[LAK on r²SCAN geometries] amorphous InGaZnO4 of low density (5.24 g/cm³), Zn atom (bonded to 4 O; to 5 O without the defect; 2.24 Å from the defect) at an O vacancy (charge 0; the missing O was bonded to 2 In and 1 Zn; nearest metals In at 1.6 Å, In at 1.7 Å, Zn at 2.2 Å, Ga at 3.2 Å and Zn at 3.3 Å) (remark: such values missed their lab check; a learned potential made the glass): quadrupole coupling C_Q of ⁶⁷Zn = 26.0 MHz